Al5Ir4Nb (space group P4/mmm) by r2SCAN meta-GGA -> width of the photon-energy range with hyperbolic dispersion 0.00 eV, absorptive part ε2 of the interband dielectric function averaged from 800 to 2500 nm 30
CaGa2PdRh (space group I-4m2) by r2SCAN meta-GGA -> magnitude of CQ(Ga) 7.92 MHz, highest pure quadrupole resonance frequency of gallium 4.56 MHz
AsS5Sc7 (space group Cmcm) by r2SCAN meta-GGA -> average Bader charge of Sc 1.49 e, average Bader charge of As -2.14 e, average Bader charge of S -1.66 e
AuRuSc2 (space group Fm-3m) by r2SCAN meta-GGA -> average Bader charge of Sc 1.58 e, average Bader charge of Ru -1.50 e, average Bader charge of Au -1.66 e
Cl4Ga2Mn (space group Pbam) by HSE06 hybrid DFT -> calculated VBM–CBM gap 3.25 eV
Y2Zn3Zr (space group P-3m1) by r2SCAN meta-GGA -> elastic shear modulus 34.1 GPa, Young's modulus E 89.0 GPa, Poisson coefficient 0.30, calculated density 6.09 g/cm^3, bulk modulus (K) 75.6 GPa, elastic anisotropy index Aᵁ 1.7
YZn8 (space group I4/mmm) by r2SCAN meta-GGA -> ε2 at 0.5 eV excluding the intraband (Drude) term 60, ε2 at 0.75 eV excluding the intraband (Drude) term 77, ε2 at 1 eV excluding the intraband (Drude) term 83, ε2 at 1.25 eV excluding the intraband (Drude) term 73, ε2 at 1.5 eV excluding the intraband (Drude) term 47, ε2 at 2 eV excluding the intraband (Drude) term 25
K2CdU2Se6 (space group C2/m) by r2SCAN+rVV10 -> magnetization 0.14 T, spin polarization ratio at the Fermi level 100 %
Ir2Y2Zr (space group Immm), Ir-193 Mossbauer data by r2SCAN meta-GGA -> Ir Mössbauer isomer shift with respect to iridium metal 2.15 mm/s
Ni2CoTi3(PO4)6 (space group P1) by r2SCAN+U -> electron effective mass 26.00 m_e
Bi2SbSe6Tl3 (space group C2/m) by r2SCAN+rVV10 shifted to the HSE06 gap -> refractive index at 589 nm nearly normal to the ab plane 5.23, refractive index n at 8° from [100] (λ = 589 nm) 5.32, n (E ∥ b, λ = 589 nm) 5.33
Ca2Si2Zn (space group C2/m) by r2SCAN meta-GGA -> D(EF) 0.27 per eV per atom
CrCuMn2N (space group P-4m2) by r2SCAN meta-GGA -> elastic shear modulus 82.6 GPa, Young's modulus E 204 GPa, Poisson coefficient 0.24, calculated density 6.56 g/cm^3, bulk modulus (K) 129 GPa, elastic anisotropy index Aᵁ 0.16
Mg5Tl2 (space group Ibam) by r2SCAN meta-GGA -> ε2 at 0.5 eV excluding the intraband (Drude) term 50, ε2 at 0.75 eV excluding the intraband (Drude) term 29, ε2 at 1 eV excluding the intraband (Drude) term 33, ε2 at 1.25 eV excluding the intraband (Drude) term 54, ε2 at 1.5 eV excluding the intraband (Drude) term 72, ε2 at 2 eV excluding the intraband (Drude) term 30
Mg3S2Se (space group Immm) by r2SCAN meta-GGA -> bulk modulus divided by modulus of rigidity 1.40, speed of sound (longitudinal) 6.72 km/s, transverse wave speed cT 4.06 km/s, average sound velocity 4.49 km/s, ΘD 505 K, minimum lattice thermal conductivity κ_min 1.2 W/mK
C6H8N10O11 (space group P-1) by r2SCAN+rVV10 -> shortest H–N distance 1.02 Å, shortest O–N distance 1.23 Å, shortest C–N distance 1.30 Å, shortest C–O distance 1.34 Å
Bi2GaMnO6 (space group P1) by r2SCAN+U -> bulk modulus divided by modulus of rigidity 2.05, speed of sound (longitudinal) 4.46 km/s, transverse wave speed cT 2.43 km/s, average sound velocity 2.71 km/s, ΘD 348 K, minimum lattice thermal conductivity κ_min 0.97 W/mK
Mo2S2Sb (space group P21/m) by r2SCAN meta-GGA (remark: metallic, and in good metals electrons carry most of the heat) -> bulk modulus divided by modulus of rigidity 1.60, speed of sound (longitudinal) 4.90 km/s, transverse wave speed cT 2.86 km/s, average sound velocity 3.17 km/s, ΘD 353 K, minimum lattice thermal conductivity κ_min 0.82 W/mK
Ba3Cl8Pb (space group I4/mmm) by r2SCAN+rVV10 -> energy separation between the two highest valence bands 0.18 eV
Ni2Rh2Zn (space group C2/m) by r2SCAN meta-GGA -> net magnetic moment μ 0.49 μB/atom
Al3AuHf4 (space group Pmm2) by r2SCAN meta-GGA -> total DOS at the Fermi energy calculated with SOC 0.68 per eV per atom
Au2CoSc5 (space group Pbam) by r2SCAN meta-GGA -> cobalt electric field gradient (Vzz) 14.0 ×10²¹ V/m², Co-site field-gradient asymmetry parameter 0.07, magnitude of CQ(Co) 142 MHz, highest pure quadrupole resonance frequency of cobalt 30.4 MHz
CsCl-type uranium monoantimonide by r2SCAN+rVV10 -> elastic stiffness constant C11 134 GPa, elastic stiffness constant C12 63.2 GPa, elastic stiffness constant C44 34.1 GPa
AlHf6Mo (space group I4/mmm) by r2SCAN meta-GGA -> molybdenum electric field gradient (Vzz) -0.82 ×10²¹ V/m², Mo-site field-gradient asymmetry parameter 0.00, magnitude of CQ(Mo) 0.436 MHz, highest pure quadrupole resonance frequency of molybdenum 0.131 MHz, aluminum electric field gradient (Vzz) 0.01 ×10²¹ V/m²